Q: What does r²SCAN+D3(BJ) give for ordered NbS1.25Se0.75 [P3m1, trigonal] (+2% (0001) biaxial strain)?
A: The strain normal to the (0001) plane is -0.784 %.

Task: estimate the HSE06@PBE result for LiGaO2 [P4/mmm] (+0.8% uniaxial strain along [001]).
Answer: calculated smallest direct gap 3.138 eV
Experiment gives unstrained LiGaO2 (orthorhombic, Pna21) a band gap of 5.6 eV.